Task: estimate the harmonic transition-state theory on rev-vdW-DF2 result for the Langmuir–Hinshelwood step Al(CH3)2* + WCl6* → Al(CH3)2Cl* + WCl5* on W(110) (remark: this method missed its lab check on barriers; no saddle was found on the path; further bonds break past the saddle).
Answer: log10 k_fwd (s⁻¹ per site, unit coverages) at 200 °C 12.5, log10 k_fwd (s⁻¹ per site, unit coverages) at 300 °C 12.6, log10 k_fwd (s⁻¹ per site, unit coverages) at 400 °C 12.6 and log₁₀(k_−1/s⁻¹), reverse step, per site with θ = 1 for each reacting adsorbate, T = 300 °C -18.1

Task: estimate the r²SCAN+rVV10 result for a substrate-free TiO2 film (tetragonal rutile, P42/mnm) with (001) orientation and 10 layers of cations (2×2 cell, with 8 HF taken up on each face per 84 Å² cell) (remark: not checked against measurements; sensitive to the arrangement of H; the k-mesh can miss a band edge).
Answer: ionization energy of the surface with the higher vacuum level 7.75 eV, ionisation potential referenced to the lower of the two faces' vacuum levels 7.73 eV, E_vac − E_CBM at the surface with the higher vacuum level 5.33 eV, χ (surface with lower E_vac) 5.31 eV and computed energy gap (counting any surface states) 2.42 eV

Q: What does HSE06 give for S at the Si position in zinc-blende SiGe (an ordered alloy, charge +1, spin 1/2, about Td symmetry, nucleus: Ge with 4 Si at 2.40 Å, 6.69 Å from the atom with the most spin, mean of 12 alike) (remark: the isotropic part lacks core polarization)?
A: The isotropic hyperfine coupling A_iso of the ⁷³Ge nucleus is -2.84 MHz and the b(⁷³Ge) (hyperfine tensor with A∥ = a + 2b) is -0.01 MHz.

Q: What does ωB97M-V//ωB97X-D3(BJ) give for the metathesis reaction SiH3N(CH3)2 + TiCl4 → SiH2ClN(CH3)2 + TiHCl3 in the gas phase?
A: The Eckart transmission coefficient for the highest-energy transition state at 100 °C is 1, the Eckart transmission coefficient for the highest-energy transition state at 200 °C is 1, the Eckart transmission coefficient for the highest-energy transition state at 300 °C is 1 and the Eckart transmission coefficient for the highest-energy transition state at 400 °C is 1.

Task: estimate the r²SCAN+rVV10 on r²SCAN geometries result for an added Zn atom in a-Si:H (H content 10 at.%) (charge 0, mean over cells) (remark: not checked against measurements; a learned potential made the glass; a saddle is unconfirmed; a lower path may be missing; may be too low, as a lower state was found).
Answer: migration barrier over 10 Å from the lowest-energy site 1.90 eV

Q: What does harmonic transition-state theory on RPBE//rev-vdW-DF2 give for the elementary step SiF2CH3* → CH3* + SiF2* over (Ni,Si)-terminated NiSi(010) indexed with b < a < c?
A: The 200 °C forward rate constant, log10(k/s⁻¹) is 0.9, the 300 °C forward rate constant, log10(k/s⁻¹) is 2.8, the 400 °C forward rate constant, log10(k/s⁻¹) is 4.2 and the log₁₀(k_−1/s⁻¹), reverse step, per site with θ = 1 for each reacting adsorbate, T = 300 °C is 1.3.

Task: estimate the TASK on r²SCAN geometries result for scandium-doped R3m InGaZnO4 with a dopant concentration of 1.4×10²¹ cm⁻³ (11.1% of the zinc sites) (crystal with Ga and Zn in separate layers, periodic array of neutral dopants, at the undoped r2SCAN lattice, no spin-orbit coupling) (remark: not checked against measurements).
Answer: ΔEV on doping (host-core aligned) -0.180 eV, Bloch spectral weight of the VB edge 79 %, fraction of the valence band edge state on scandium 0.6 %, shift of the conduction band minimum on doping, referenced to the host atomic cores -0.026 eV, CBM spectral weight 99 % and fraction of the conduction band edge state on scandium 0.6 %

Q: What does r²SCAN + T-matrix and Boltzmann transport give for S on Sb's site in AlSb (F-43m) (charge +1, no free-carrier scattering) (remark: this method missed its lab check on dopants that give free carriers; the defect's scattering is probably a little low)?
A: The lattice thermal conductivity κL (300 K, 1e17 defects/cm³) is 62.6 W m-1 K-1, the κph (T = 300 K, n_def = 1 × 10¹⁸ cm⁻³) is 61.0 W m-1 K-1, the lattice thermal conductivity (LTC) with 1 × 10^19 defects/cm^3 at room temperature is 51.5 W m-1 K-1, the lattice thermal conductivity κL (300 K, 1e20 defects/cm³) is 31.0 W m-1 K-1 and the lattice thermal conductivity (LTC) with 1 × 10^21 defects/cm^3 at room temperature is 12.7 W m-1 K-1.

Task: estimate the DD-PBE0 on HSE06 geometries result for Os on Ga's site in InGaZnO4 (P2/m) (Ga and Zn ordered in rows, charge 0, spin 3/2, about Cs symmetry, nucleus: O with 2 Zn at 1.96 Å, 1 Ga at 2.00 Å and 1 Os at 2.22 Å, 2.22 Å from the atom with the most spin).
Answer: isotropic ¹⁷O HFCC -39.0 MHz, axial component of the ¹⁷O hyperfine tensor, (A∥ − A_iso)/2 -4.82 MHz, ¹⁷O CQ -1.10 MHz and atomic spin population (Voronoi partitioning) 0.168 electrons

Q: What does r²SCAN+rVV10 on r²SCAN geometries give for brittle cleavage along a (001) sheet of Al solutes occupying Mo lattice sites in moly disilicide (No. 139) (C11b structure, 2.44 Al per nm² or 1 per 4 primitive cells of the plane, neutral cell, cut between atomic planes 1.33 Å apart, with Si outermost on both sides) (remark: not checked against measurements)?
A: The change in work of separation per Al solute atom vs. the undoped crystal, without surface relaxation is -1.85 eV, the σ_max of the rigid traction–separation curve (estimated at the r²SCAN peak position) is 32.8 GPa and the relative change in maximum cleavage stress with respect to the pristine crystal, estimated at the separation where the r²SCAN traction peaks is -9.8 %.

Q: What does r²SCAN+rVV10 give for the reaction Cd* + F* + CH3OH(g) → Cd(OCH3)* + HF(g) at a top Cd atom (originally bonded to 7 F) on CdF2(111) (1.50 nm² cell) (remark: not checked against measurements; a state may be metastable)?
A: The reaction energy of the ligand's uptake is 0.30 eV.

Q: What does PBEsol on HSE06 geometries give for Mg at the Ga position complexed with Mg at the Ga position in monoclinic gallia (charge 0, spin 1, on the Ga site with 4 O at a mean 1.84 Å and the Ga site with 6 O at a mean 2.00 Å, about C1 symmetry, nucleus: Ga with 4 O at 1.81 to 1.90 Å, 4.82 Å from the atom with the most spin)?
A: The ⁶⁹Ga quadrupole coupling constant is 23.7 MHz and the atomic spin population (Voronoi partitioning) is -0.003 electrons.

Task: estimate the r²SCAN on r²SCAN+rVV10 geometries result for a surface Rh atom (bonded to 9 Rh, and to Cl and W of the adsorbate; 0.1 Å above the adsorbate-free surface's top heavy atom; one of 2 alike) beside the adsorbed product of the step WCl4* → WCl3* + Cl* (earlier: WCl5 dissociates at its bond to Cl) on clean (111) surface of rhodium (coverage 1.01 per nm²) (remark: the product may have lower forms).
Answer: initial-state Bader charge of Rh (no core hole) 0.01 e, atoms-in-molecules (AIM) charge on Rh with the core vacancy present and its charge counted -0.10 e and initial-state ΔBE(Rh 3d5/2) range across like atoms (max − min) 0.17 eV

Q: What does r²SCAN on HSE06 geometries give for Tc at the In position in c-indium sesquioxide (charge +3, spin 1/2, on the In site with 6 O at a mean 2.19 Å, about C2 symmetry, nucleus: In with 5 O at 2.12 to 2.18 Å, 3.49 Å from the atom with the most spin, mean of 2 alike)?
A: The CQ(¹¹⁵In) is 217 MHz and the atomic spin population (Voronoi partitioning) is 0.002 electrons.

Q: What does r²SCAN+rVV10 give for a shorted capacitor of wurtzite GaN (0001) between N-ended VN(111) electrodes (8 cation planes thick, rock-salt VN strained to fit the film, abrupt single-domain model) (remark: the same calculation in HSE06 missed its lab check; an electrode reconstructed; sensitive to spin; in GaN, electron barriers came out too high and hole barriers too low)?
A: The electron Schottky barrier height with polarization pointing away from the interface is 0.81 eV, the electron injection barrier at the electrode to which the polarization points is 1.14 eV, the depth of the valence-band maximum below the electrode Fermi level (P away from the interface) is 1.51 eV and the p-type SBH (polarization into the interface) is 1.19 eV.

Task: estimate the r²SCAN+rVV10 result for perovskite BaZrO3 with 1 Ce for Zr in 8 formula units (stress-free, space group R-3) (remark: not checked against measurements).
Answer: Zr effective coordination number 6, maximum displacement d_max of Zr from its ideal site 0.00 Å, average distance from Ce to its bonded neighbors 2.205 Å, d_min of Ce bonds 2.205 Å, Ce effective coordination number 6 and maximum displacement d_max of Ce from its ideal site 0.00 Å

Task: estimate the ωB97X-D3(BJ) result for the entrance-channel complex of the gas-phase SnH3Cl + BH3 → SnH4 + BH2Cl exchange reaction (singlet).
Answer: boron–chlorine distance for the bond that the reaction forms 4.06 Å and Mayer bond order of the B–Cl bond formed in the reaction 0.02

Task: estimate the r2SCAN result for Mg at the Hf position in hafnium zirconate (No. 7) (polar orthorhombic phase, Hf and Zr in alternate (001) planes, charge -2, C1 symmetry).
Answer: ⟨d(Mg–O)⟩ over 3 O neighbors of the defect Mg 2.102 Å and total spin moment m_spin 0 μB

Task: estimate the r2SCAN result for an O atom (bonded to 2 In and 1 Ga; 3.39 Å from the defect) at an O vacancy with one H 5.5 Å away (charge +1; as H on metal; the missing O was bonded to 1 In and 2 Ga; the metals nearest to the vacant site are Ga at 1.8 Å, Ga at 2.1 Å, In at 2.3 Å, Ga at 2.8 Å and Ga at 3.3 Å) in amorphous phase of In-Ga-Zn-O with 2:3:1 cation stoichiometry (remark: such values missed their lab check; a learned potential made the glass).
Answer: ¹⁷O C_Q 4.73 MHz and electric field gradient asymmetry parameter 0.81

Task: estimate the r2SCAN result for an O atom (bonded to 2 In and 1 Zn; 3.88 Å from the defect) at interstitial H (charge -1; as a hydroxyl; nearest metals Zn at 2.2 Å, In at 2.4 Å, In at 2.6 Å, Zn at 2.7 Å and Zn at 2.8 Å) in amorphous phase of In-Ga-Zn-O with 2:1:3 cation stoichiometry (remark: not checked against measurements; a learned potential made the glass; it may ionize in a larger cell; metals trap two of the electrons, and in HSE06 such forms are almost never as stable as charge +1; without the cell's charged background, about 0.2 eV higher per unit of positive charge; with the core hole its sign may differ).
Answer: initial-state contribution to the O 1s binding energy shift from the average over O atoms in the defect-free film -0.54 eV and initial-state ΔBE(O 1s) vs. the same atom without the defect -0.01 eV

Q: What does PBEsol on HSE06 geometries give for an interstitial Cu atom complexed with Mg at the Hf position in monoclinic hafnium dioxide (No. 14) (charge +2, spin 1/2, about C1 symmetry, nucleus: O with 2 Hf at 2.12 to 2.17 Å and 1 Mg at 2.15 Å, with the most spin)?
A: The isotropic ¹⁷O HFCC is -19.8 MHz, the axial component of the ¹⁷O hyperfine tensor, (A∥ − A_iso)/2 is -77.5 MHz, the ¹⁷O CQ is -8.74 MHz and the atomic spin population (Voronoi partitioning) is 0.522 electrons.

Task: estimate the rev-vdW-DF2 with HSE06 band edges result for an interstitial Cu atom in galena (lead sulphide) (with the pure elements as reservoirs) (remark: a lower state may be missing; not checked against measurements).
Answer: defect formation energy with EF halfway between the VBM and CBM 1.02 eV and favoured charge state with the Fermi energy at the middle of the band gap 1 e

Task: estimate the ωB97M-V//r²SCAN+rVV10 result for the ligand transfer F* + TiCl4 → Cl* + TiFCl3, which hands Cl to a top Ca atom (originally bonded to 7 F) on CaF2(111) (1.52 nm² cell) (remark: not checked against measurements).
Answer: E_ads before reaction (negative = bound) -1.08 eV, reaction energy from the separated reactants to the separated products -0.44 eV, energy of the adsorbed product state with respect to the separated reactants -1.51 eV and energy of the desorbed gaseous product relative to its adsorbed state 1.06 eV

Q: What does r²SCAN+rVV10 on r²SCAN geometries give for interstitial V in amorphous Si3N4 (Fermi level at mid-gap) (remark: not checked against measurements; a learned potential made the glass; no lower charge was tried; the guest binds to a flaw of the glass in some cells)?
A: The charge state with the lowest formation energy is 0.00 e.

Q: What does DD-r²SCAN give for Hf on Al's site next to Mg on Al's site in wurtzite AlN (P63mc) (in its lowest form at each charge) (remark: not checked against measurements)?
A: The lowest principal value of the force dipole tensor at defect charge q = +1, Fermi level at the top of the valence band (positive when it dilates the crystal) is 16.3 eV, the elastic dipole tensor, middle principal component, q = +1, EF at VBM, positive if the defect expands the lattice is 18.9 eV and the P_max(q = +1, EF = E_VBM), largest eigenvalue of the elastic dipole tensor (positive = expansion) is 19.1 eV.

Q: What does ωB97X-D3(BJ) give for the activated complex in the gas-phase protolytic reaction between VOCl3 and H2O2 that yields VO(OOH)Cl2 and HCl (singlet path)?
A: The imaginary-mode wavenumber (magnitude) is 829 cm-1 and the overall charge on the first reactant's atoms by Hirshfeld (stockholder) partitioning is -0.10 e.

Task: estimate the detailed balance with unit sticking on optB88-vdW//rev-vdW-DF2 result for Al(N(CH3)2)Cl2(ads) on Ni2Al3(10-11) with outermost Al layer (remark: the same calculation in rev-vdW-DF2 missed its lab check on binding energies).
Answer: log10 of the desorption rate constant in s⁻¹ at 200 °C -12.8, log10 of the desorption rate constant in s⁻¹ at 300 °C -7.4 and log10 of the desorption rate constant in s⁻¹ at 400 °C -3.6

Q: What does HSE06 on r²SCAN geometries give for an O atom (bonded to 3 In and 1 Zn; 3.96 Å from the defect) at interstitial H (charge -1; as H on metal; nearest metals In at 1.8 Å, Zn at 2.7 Å, In at 2.9 Å, In at 3.3 Å and Ga at 3.3 Å) in amorphous phase of In-Ga-Zn-O with 10:1:1 cation stoichiometry (remark: such values missed their lab check; a learned potential made the glass; the structure isn't a minimum in HSE06; usually not the lowest form at this charge; the sign means little, as η is near 1)?
A: The ¹⁷O C_Q is 1.25 MHz.

Task: estimate the RPBE on rescaled r²SCAN geometries result for an isolated 0.72 nm thick (0001) slab of tantalum(III) nitride (No. 187) (5 atomic layers, both faces Ta-terminated, with 6.7 H atoms/nm² adsorbed in an ordered layer on the top face) (remark: functionals differ widely on its moments).
Answer: electronic density of states D(EF) per atom of the conducting material 0.363 states/(eV atom)

Task: estimate the HSE06 result for V_O near the a-La2O3/a-SiO2 interface (1.5 Å into the amorphous La2O3 from interface 2, at a site bonded to 4 La) (remark: one site in one model; this method missed its lab check).
Answer: Fermi contact coupling of 139La at the atom carrying the most spin, charge state +1 581.4 MHz

Q: What does harmonic transition-state theory on r²SCAN+rVV10//rev-vdW-DF2 give for the reaction TiCp2* → Ti(cyclo[CCHCHCHCH])(Cp)* + H* on Si/Ti-terminated Ti5Si3(0001) (remark: the same calculation in rev-vdW-DF2 missed its lab check on barriers; run without spin, with rev-vdW-DF2's change with spin added; the program warned about an electronic state)?
A: The 200 °C forward rate constant, log10(k/s⁻¹) is 5.7, the 300 °C forward rate constant, log10(k/s⁻¹) is 6.9 and the 400 °C forward rate constant, log10(k/s⁻¹) is 7.7.

Task: estimate the HSE06 on r²SCAN geometries result for an O atom (bonded to 1 In and 3 Zn; 2.97 Å from the defect) at an O vacancy holding one H (charge -1; as H on metal; the missing O was bonded to 2 In, 1 Ga and 1 Zn; nearest metals Ga at 1.8 Å, In at 2.1 Å, In at 2.2 Å, Zn at 2.2 Å and In at 3.5 Å) in amorphous phase of In-Ga-Zn-O with 5:1:3 cation stoichiometry (remark: such values missed their lab check; a learned potential made the glass; it may ionize in a larger cell; metals trap two of the electrons, and in HSE06 such forms are almost never as stable as charge +1; the sign means little, as η is near 1).
Answer: ¹⁷O C_Q -2.79 MHz